PBEsol predicts that TaNbO5 in P2_1/m ((001) plane strained biaxially by -0.8%) has a mean electron effective mass of 0.56 m_e. PBEsol gives ZnTe in P6_222 a mean electron effective mass of 0.05 m_e. Experiment gives ZnTe (cubic, F-43m) an electron mass of 0.122 m_e. PBE predicts that SnSi5Ge6 in C2 (+3% strain applied along the [010] axis) (remark: doubtful: the gap is so narrow that the bands may be inverted) has a mean electron effective mass of 0.13 m_e. LDA predicts that KAgBr2 in P-3m1 (on the lattice of KAgCl2) has a mean electron effective mass of 0.25 m_e. LDA predicts that ordered In0.25Ga0.75S in P3m1 has a mean electron effective mass of 0.16 m_e. PBE gives NaAu3S2 in C2/m a mean electron effective mass of 0.37 m_e. LDA gives ordered PbZr0.5Ti0.5O3 in Pmm2 (remark: doubtful) a mean electron effective mass of 1.02 m_e. PBEsol+D3(BJ) gives GaAlP2 in Cm (-1.2% uniaxial strain along [010]) (remark: doubtful: the k-points may have missed a band edge, or a crossing of bands) a mean electron effective mass of 0.34 m_e. optB88-vdW predicts that AsGa2BN4 in Pm has a mean electron effective mass of 0.42 m_e. PBEsol predicts that rock-salt RbF in Fm-3m has a mean electron effective mass of 0.48 m_e. LDA gives Li2SnTeO6 in R3 a mean electron effective mass of 0.48 m_e. GFN1-xTB (tight binding) predicts that GeSi5C6 in P3m1 (on the lattice of SnSi5C6) has a mean electron effective mass of 0.65 m_e. PBEsol+D3(BJ) gives NaCdBO3 in C2/c a mean electron effective mass of 0.43 m_e. PBE gives InGa2Al2Sb5 in Cm (remark: doubtful: the gap is so narrow that the bands may be inverted) a mean electron effective mass of 0.02 m_e. LDA gives Ba3SnTa2O9 in P-3m1 (remark: doubtful) a mean electron effective mass of 1.22 m_e. GFN1-xTB (tight binding) gives WSSe in Cm (-1.5% strain applied along the [010] axis) (remark: doubtful) a mean electron effective mass of 0.87 m_e.